First-principles data

DFT-HSE06 run on gallium mononitride, Zn_Ga-Fe_Ga, charge -1, spin 5/2, about Cs symmetry, nucleus: Ga with 4 N at 1.94 to 1.95 Å, 3.19 Å from the atom with the most spin, mean of 2 alike, the lower in isotropic coupling's size of 2 such (remark: the isotropic part lacks core polarization) finished: principal ⁶⁹Ga hyperfine value (smallest in size) = 4.66 MHz, principal ⁶⁹Ga hyperfine value (middle in size) = 5.46 MHz, principal ⁶⁹Ga hyperfine value (largest in size) = 7.59 MHz